compound & space group & method & remark & result \\
\hline
Pd₂TiSn & I4/mmm & r²SCAN & - & density of states at the Fermi energy including spin-orbit interaction 0.48 per eV per atom \\
Sc4HfIn5 & P4/mmm & r²SCAN & - & density of states at the Fermi energy including spin-orbit interaction 0.50 per eV per atom \\
EuZn₂Sn₂ & P4/nmm & r²SCAN & - & density of states at the Fermi energy including spin-orbit interaction 0.21 per eV per atom \\
Sr2Au2Sn & Immm & r²SCAN & - & density of states at the Fermi energy including spin-orbit interaction 0.26 per eV per atom \\
Nb₂VTe₄Se₂ & P3m1 & r²SCAN+rVV10 & - & density of states at the Fermi energy including spin-orbit interaction 0.42 per eV per atom \\
Y₂PtSe & Cmcm & r²SCAN & - & density of states at the Fermi energy including spin-orbit interaction 0.62 per eV per atom \\
Sc2IrSi & P21/m & r²SCAN & - & density of states at the Fermi energy including spin-orbit interaction 0.46 per eV per atom; spin-orbit-corrected cohesive energy E_coh 5.69 eV atom⁻¹ \\
BaAu2BiP & P21/m & r²SCAN+rVV10 & - & density of states at the Fermi energy including spin-orbit interaction 0.21 per eV per atom \\
Y₂PI₂ & P3̄m1 & r²SCAN+rVV10 & - & density of states at the Fermi energy including spin-orbit interaction 0.28 per eV per atom \\
Mg5Ga2Sn2 & Cmce & r²SCAN & - & density of states at the Fermi energy including spin-orbit interaction 0.37 per eV per atom \\
La₂Pt₄SnGe₃ & P4̄m2 & r²SCAN & - & density of states at the Fermi energy including spin-orbit interaction 0.58 per eV per atom \\
Ni₃AuN & Pmmm & r²SCAN & - & density of states at the Fermi energy including spin-orbit interaction 0.59 per eV per atom \\
SrAu₂Al₄ & Pnma & r²SCAN & - & density of states at the Fermi energy including spin-orbit interaction 0.29 per eV per atom \\
Y₅Rh₄Sn & P4/mmm & r²SCAN & - & density of states at the Fermi energy including spin-orbit interaction 0.37 per eV per atom \\
LiSn₂Br₆ & Pnnm & r²SCAN+rVV10 & - & density of states at the Fermi energy including spin-orbit interaction 0.32 per eV per atom \\
Mg₅Pd₄Sn & P4/mmm & r²SCAN & - & density of states at the Fermi energy including spin-orbit interaction 0.33 per eV per atom \\
Li2AgPb & F-43m & r²SCAN & - & density of states at the Fermi energy including spin-orbit interaction 0.26 per eV per atom \\
CeIrSi₃ & I4mm & r²SCAN & - & density of states at the Fermi energy including spin-orbit interaction 0.34 per eV per atom \\
HfNbAl & Imma & r²SCAN & - & density of states at the Fermi energy including spin-orbit interaction 0.89 per eV per atom; spin-orbit-corrected cohesive energy E_coh 5.63 eV atom⁻¹ \\
CaAg₂Au₉ & R3̄m & r²SCAN & - & density of states at the Fermi energy including spin-orbit interaction 0.29 per eV per atom \\
CaSnGe & Cmcm & r²SCAN & - & density of states at the Fermi energy including spin-orbit interaction 0.41 per eV per atom \\
AgAu₅Sn₆ & C2/m & r²SCAN & - & density of states at the Fermi energy including spin-orbit interaction 0.38 per eV per atom \\
TbNi₄Au & F4̄3m & r²SCAN & 4f levels left out & density of states at the Fermi energy including spin-orbit interaction 0.86 per eV per atom \\
VPd₁₂Te₃ & P4/mmm & r²SCAN & - & density of states at the Fermi energy including spin-orbit interaction 0.93 per eV per atom \\
TaZn₅ & Cmmm & r²SCAN & - & density of states at the Fermi energy including spin-orbit interaction 0.30 per eV per atom; spin-orbit-corrected cohesive energy E_coh 2.50 eV atom⁻¹ \\
CsPdTe & C2/m & r²SCAN+rVV10 & - & density of states at the Fermi energy including spin-orbit interaction 0.33 per eV per atom \\
Mn₃Ir & Pmmn & r²SCAN & - & density of states at the Fermi energy including spin-orbit interaction 0.56 per eV per atom; spin-orbit-corrected cohesive energy E_coh 4.36 eV atom⁻¹ \\
TaPd5Al & P4/mmm & r²SCAN & - & density of states at the Fermi energy including spin-orbit interaction 0.34 per eV per atom \\
CoPtAl₂ & Fm3̄m & r²SCAN & - & density of states at the Fermi energy including spin-orbit interaction 0.20 per eV per atom; spin-orbit-corrected cohesive energy E_coh 5.06 eV atom⁻¹ \\
PtCu₃Au₄ & C2/m & r²SCAN & - & density of states at the Fermi energy including spin-orbit interaction 0.29 per eV per atom \\
W₂OsB₂ & Pnnm & r²SCAN & - & density of states at the Fermi energy including spin-orbit interaction 0.48 per eV per atom; spin-orbit-corrected cohesive energy E_coh 7.33 eV atom⁻¹ \\
Y3BiTe2 & Immm & r²SCAN+rVV10 & - & density of states at the Fermi energy including spin-orbit interaction 0.48 per eV per atom \\